First-principles data

We ran r²SCAN on a neutral oxygen monovacancy in W3O8 (space group Cmmm) and found that its vacancy-induced change in total magnetic moment is 0.22 μ_B.

When a B1 ThAs(1 0 0) slab is calculated with the study of adsorption in HSE06 (starting from r2SCAN's structures), the Ead of H using HSE06 is 0.25 eV, the Ead of N using HSE06 is -0.21 eV and the ΔΔE_ads(H − N) from HSE06 hybrid DFT is 0.459 eV.

We ran r2SCAN+U on KTh2V3O12 (space group C2/c) and found that its E_f(V_O) at the surface is 3.88 eV.

We ran GGA-PBEsol on a Nb3Ge2(1 1 1) slab (space group P4/mbm) and found that its E_surf is 2.03 J m-2.

When NpTaO4 (space group C2/c) is calculated with r²SCAN, the weighted surface energy of the Wulff shape is 0.995 J m-2, the largest {hkl} Wulff area fraction is 24 %, the flatness of the Wulff construction is 1.27, the particle elongation (Gibbs–Wulff construction) is 1.17, the sphericity of the Wulff shape is 0.92 and the nanoparticle formation energy (size 5 nm) is -3.255 eV atom⁻¹.

When Y15Au16In (space group Fm-3m) (NM calculation) is calculated with r²SCAN, the atomic volume is 22.9 Å^3/atom.

When ErMoO4Cl (space group C2/m) is calculated with HSE06 (remark: 4f levels left out), the theoretical direct gap Eg^dir is 4.13 eV.

We ran r2SCAN+rVV10 on an InTe(1 1 1) slab (space group Fm-3m) and found that its E_surf is 0.40 J m-2.

We ran HSEsol on Y3SbO6 (space group R-3) and found that its theoretical direct gap Eg^dir is 3.03 eV, its theoretical E_gap with SO coupling is 2.93 eV, its crystal density is 5.45 g cm⁻³ and its decomposition energy (negative if stable) is 201 meV atom⁻¹.

When Ta2Te (space group P21/m) is calculated with r²SCAN, the atomic volume is 20.6 Å^3/atom.

We ran r²SCAN on a neutral Co vacancy in Co6Al19 (space group C2/m) (Co-rich) and found that its E_f is 1.92 eV.

When Ba2PrRuO6 (space group C2/m) is calculated with r2SCAN+rVV10, the CB to CB+1 separation ΔE at the CBM k-point is 0.63 eV, the minimum splitting between the top two valence bands near the VBM is 0.18 eV, the effective hole mass mh* along the direction of smallest mass is 2.48 m_0, the largest principal effective mass of holes is 4.99 m_0, the magnitude of the exchange splitting of the valence band edge is 0.00 eV and the energy separation to the next band at the valence band maximum is 0.65 eV.

When ordered AuIn0.5Al0.5 (space group P21/m) is calculated with r²SCAN, the atomic volume is 19.0 Å^3/atom.

As measured, GaS (P63/mmc) has an ionisation energy of 6.5 eV. When the (0001) surface of beta-GaS (space group P63/mmc) is calculated with r2SCAN+rVV10, the electron affinity (semilocal DFT) is 3.95 eV and the ionization potential (semilocal DFT) is 5.67 eV.

When Ti5Ge2Si2 (space group Pnma) (NM calculation) is calculated with r²SCAN, the crystal density is 5.24 g cm⁻³, the E_coh is 5.29 eV atom⁻¹ and the N(EF) is 0.515 per eV per atom.

When a carbon interstitial in Hf2ZrN2 (space group R-3m) is calculated with r²SCAN, the change in the cell's net magnetic moment due to a single carbon interstitial is 0.00 μ_B.

We ran r2SCAN+U on Zn7Ni8VO16 (space group R-3m) and found that its formation energy is -1.44 eV atom⁻¹.

When BiIn(BO3)2 (space group C2) is calculated with HSE06, the atomic volume is 15.7 Å^3/atom.

When NaSrBi2 (space group P4/mmm) is calculated with r2SCAN+rVV10, the crystal density is 7.11 g cm⁻³, the decomposition energy (negative if stable) is 23 meV atom⁻¹ and the E_coh is 2.74 eV atom⁻¹.

We ran r²SCAN on a W2AlC(20-21) slab (space group P63/mmc) and found that its E_surf is 1.96 J m-2.

We ran GGA-PBEsol on the (105) surface of YIr2Si2 (space group I4/mmm) and found that its E_surf is 2.01 J m-2.

We ran r²SCAN on a Ca2Rh4PtB4(1 3 3) slab (space group Fmmm) and found that its E_surf is 1.85 J m-2.

When Mg26CdSe27 (space group Fm-3m) is calculated with r2SCANh, the magnetic moment per atom is 0.00 μB/atom.

We ran r2SCAN+U on Al2WO6 (space group P-31m) and found that its formation energy is -2.84 eV atom⁻¹.